Calculated properties

crystal & symmetry & functional & remark & result \\
\hline
MnBi2O6 & P-31m & PET-OMat-S (machine-learned potential) & not the ground state & G$_{H}$ 42.03 GPa; modulus of elasticity (Hill average) 109.0 GPa; single-crystal elastic constant C11 191.9 GPa; single-crystal elastic constant C12 99.11 GPa; single-crystal elastic constant C13 49.83 GPa; single-crystal elastic constant C33 97.66 GPa \\
ordered Zr$_{0.25}$Ti$_{0.75}$Si & Pm, #6 & SevenNet-l3i5 (machine-learned potential) & - & G$_{H}$ 79.77 GPa; modulus of elasticity (Hill average) 202.7 GPa; Hill-averaged Poisson ratio 0.270; isotropic aggregate V$_{P}$ 7.439 km/s; transverse elastic wave velocity in the polycrystal 4.174 km/s; Debye temperature from elastic constants 551.9 K \\